Calculated properties

Formula  System  Functional  Remark  E_slab+ads − E_slab − E_ads,free [eV]
tBuCOOH adsorbed on TiN(111), with a full layer of O in the places of the next N, and H on one O in three  adsorbed without dissociation, 1.08/nm²  vdW-DF2  not checked against measurements; an idealized termination  -0.93